Simulation summary

Task: estimate the rVV10 result for v_V^{×} in PdS2Se4V2 (C2/m, no. 12) (calculated in a cell of 27 atoms).
Answer: DOS near E_F (about ±0.4 eV) 0.327 states/eV per atom

Q: What does optB88-vdW give for V_Ge^{×} (site 2 of 2) in AuGe3Sr2 (Fmmm, no. 69) (calculated in a cell of 24 atoms)?
A: The DOS near E_F (about ±0.4 eV) is 0.350 states/eV per atom.

Q: What does DFT (PBEsol) give for Ca2Ir3PtSi4 (C222)?
A: The DOS near E_F (about ±0.4 eV) is 0.461 states/eV per atom.

Task: estimate the DFT (PBEsol) result for Cu8HfIn3 (P1, no. 1).
Answer: DOS near E_F (about ±0.4 eV) 0.278 states/eV per atom

Q: What does revTPSS give for I_Te in STeTi (P2/m, no. 10) (1 in every 8 substituted)?
A: The DOS near E_F (about ±0.4 eV) is 0.453 states/eV per atom.

Q: What does DFT (LDA) give for Sc_La^{×} (site 2 of 2) in La3ScY12 (P4/mmm, no. 123) (calculated in a cell of 32 atoms)?
A: The DOS near E_F (about ±0.4 eV) is 1.674 states/eV per atom.

Task: estimate the DFT (PBEsol) result for V_W^{×} (site 3 of 4) in TaW (P-1, no. 2) (calculated in a cell of 32 atoms).
Answer: DOS near E_F (about ±0.4 eV) 0.758 states/eV per atom

Q: What does v2-sregTM give for a 2D sheet of Hf3Se8Ta?
A: The DOS near E_F (about ±0.4 eV) is 0.319 states/eV per atom.

Task: estimate the DFT (r2SCAN) result for As2Ni4Yb (P42/mnm, no. 136) (remark: doubtful).
Answer: DOS near E_F (about ±0.4 eV) 1.909 states/eV per atom

Task: estimate the hybrid DFT (HSE06) result for V_O^{×} (4-fold site) in AgBi2O6Pt (R3, no. 146) (calculated in a cell of 30 atoms).
Answer: DOS near E_F (about ±0.4 eV) 0.245 states/eV per atom

Task: estimate the SCAN+rVV10 result for Y_Al^{×} in Al3IrPd2Y3 (P31m, no. 157) (calculated in a cell of 27 atoms).
Answer: DOS near E_F (about ±0.4 eV) 0.674 states/eV per atom

Task: estimate the HISS result for Si_C (next to 6 Nb) in C2MoNb2Ta (P3m1, no. 156) (1 in every 8 substituted).
Answer: DOS near E_F (about ±0.4 eV) 0.286 states/eV per atom